r2SCAN ΔSCF run on diamond cubic Si, Se(Si)-Niᵢ associate, charge 0, atom: Se with 4 Si at 2.48 to 2.65 Å, part of the defect (remark: such values missed their lab check, which had only other elements; one k-point can split like atoms by about 0.3 eV) finished: initial-state Se 3d binding-energy shift with respect to the Se_Si defect with charge 0 = -0.09 eV